Computed values

hydroxylated wurtzite ZnO(0001), with 5.6 bridging OH per nm², Cl atom (bonded to 2 Zn of the surface; one of 2 alike) of reacted BCl3 (split into BCl (on O) and 2 × Cl (on Zn)), coverage 0.92 per nm² by r2SCAN+rVV10 (remark: the slab has an unscreened polarization field; other products may be lower) → shortest bond length Cl-Zn (to the surface) 2.36 Å, longest bond length Cl-Zn (to the surface) 2.61 Å, height above the adsorbate-free surface's top heavy atom 0.6 Å